Computed values

| Crystal | Space group | Case | Theory | Remark | Result |
|---|---|---|---|---|---|
| ZrSiC2 | R3m | - | PET-OMat-S (machine-learned potential) | - | VRH shear modulus G 54.39 GPa; VRH Young's modulus 145.9 GPa; stiffness matrix element C11 262.4 GPa; stiffness matrix element C12 82.75 GPa; stiffness matrix element C13 89.80 GPa; stiffness matrix element C33 334.8 GPa |
| AlCuTe$_{2}$ | I$\bar{4}$2d | - | PBE | - | mean atomic volume 28.2 Å³/atom |
| AlInCu$_{2}$O$_{4}$ | P$\bar{3}$m1 | - | r2SCAN | - | calculated energy band gap 1.08 eV |
| Cd5HgS2Se4 | P3m1 | - | r²SCAN+D3(BJ) | doubtful: it includes the strain energy of another functional's geometry | enthalpy of formation -0.66 eV atom⁻¹ |
| LaNdSe$_{6}$ | - | ultrathin sheet | PBEsol | - | average nearest-neighbour interatomic distance 2.865 Å; thickness excluding van der Waals radii 8.754 Å; unit-cell parameter a 3.959 Å; avg. 1NN shell distance (Se site) 2.921 Å |
| Ru$_{2}$CaSrO$_{6}$ | I$\bar{4}$2m | +0.5% biaxial strain parallel to (001) | PBE | - | unit-cell parameter a 5.516 Å; unit-cell edge length c 7.961 Å; ρ$_{calc}$ 5.838 g/cm^3; average nearest-neighbour interatomic distance 2.096 Å; minimum first-shell distance around Ca 2.419 Å; first-shell Ca bond distance (max.) 2.419 Å |
| GeSiO$_{4}$ | Cmmm | using the SnSiO$_{4}$ cell parameters | PBEsol | - | hole effective mass m$_{h}$* harmonically averaged over directions 1.459 mₑ |
| GeO | - | ultrathin sheet | HSE06 | - | calculated energy band gap 3.29 eV |
| MoNb | Pm$\bar{3}$m | - | PBE | - | enthalpy of formation -0.12 eV atom⁻¹ |
| ZrHf$_{3}$O$_{8}$ | P$\bar{4}$2m | uniaxially strained by -0.5% along [001] | PET-MAD-S 1.6 (machine-learned potential) | - | strain energy per atom 0.250 meV/atom; σ$_{uniaxial}$ (tensile > 0) -1.497 GPa |
| Tl$_{4}$C$_{2}$TeSe | R3m | - | r²SCAN+D3(BJ) | - | mean atomic volume 25.7 Å³/atom |
| Cu$_{7}$NaO$_{4}$ | C2/m | [010]–[001] shear strain: +1.5% | PBE | - | strain energy per atom 0.044 meV/atom; tangential stress 0.047 GPa |